Calculated properties

amorphous indium gallium oxide with an atomic In:Ga ratio of 2:1, In atom (bonded to 5 O and 1 H; to 6 O without the defect; 2.19 Å from the defect) at interstitial H (charge -1; as H on metal; nearest metals Ga at 1.7 Å, In at 2.2 Å, In at 2.8 Å, Ga at 2.9 Å and Ga at 3.1 Å) by HSE06 on r2SCAN geometries (remark: such values missed their lab check, which had only other elements; a learned potential made the glass; the structure isn't a minimum in HSE06; usually not the lowest form at this charge) → C_Q(¹¹⁵In) -336 MHz
amorphous In-Zn oxide (In:Zn = 2:1), In atom (neighbours O at 2.17, 2.18, 2.20, 2.24 and 2.27 Å; H at 1.84 Å; nearest metal In at 3.22 Å; 1.84 Å from the defect) at interstitial H (charge -1; as H on metal; nearest metals In at 1.8 Å, In at 2.0 Å, Zn at 2.9 Å, Zn at 3.1 Å and In at 3.4 Å) by LAK on r2SCAN geometries (remark: such values missed their lab check, which had only other elements; a learned potential made the glass; usually not the lowest form at this charge) → C_Q(¹¹⁵In) 151 MHz, asymmetry parameter η of the electric field gradient tensor 0.81